{"formula": "dysprosium silver selenide DyAgSe2", "sg": "R-3m", "experiment": "DyAgSe2 (tetragonal, AgYbS2 type, I41md): density = 7.29 g/cm³ (X-ray)", "xc": "GGA-PBEsol", "density [g/cm³]": 7.809, "mean distance to the nearest neighbour [Å]": 2.833, "lattice constant a [Å]": 4.131, "lattice constant c [Å]": 18.49, "mean distance from the Ag site to its 6 nearest neighbours [Å]": 2.827}
{"formula": "intermetallic MgZnGa", "sg": "I4mm", "xc": "WC", "density of states within about 0.2 eV of the Fermi level [states/eV per atom]": 0.359, "elastic constant C11 [GPa]": 51.19, "elastic constant C12 [GPa]": 69.79, "elastic constant C13 [GPa]": 53.18, "elastic constant C33 [GPa]": 67.82, "elastic constant C44 [GPa]": 15.89}